Within HSE06 on r²SCAN+rVV10 geometries, a t-HfO2 (110) slab in vacuum (P42/nmc, 6 cation layers) (hkl for a 3.6 × 3.6 × 5.2 Å cell, ε_biax = -3%, bare) (remark: not checked against measurements) is found to have an energy of the equally strained crystal that it was cut from relative to the bulk monoclinic (P21/c) phase without strain of 255.8 meV per cation.
Within PBEsol on r²SCAN+rVV10 geometries, a free-standing (112) film of 8 cation layers cut from tetragonal (P42/nmc) ZrO2 (indexed on a 3.6 × 3.6 × 5.2 Å cell, at -3% biaxial strain, bare) (remark: not checked against measurements) is found to have an energy of the equally strained crystal that it was cut from relative to the bulk monoclinic (P21/c) phase without strain of 127.3 meV per cation.
Within PBEsol on r²SCAN+rVV10 geometries, a t-Hf0.5Zr0.5O2 (101) slab in vacuum (P42/nmc, 5 cation layers) (indexing basis (a, b, c) = (3.6, 3.6, 5.2) Å, interleaved Hf and Zr planes, ε∥ = +3% (biaxial), both faces bare) (remark: not checked against measurements) is found to have an energy of the equally strained crystal that it was cut from relative to the bulk monoclinic (P21/c) phase without strain of 148.3 meV per cation.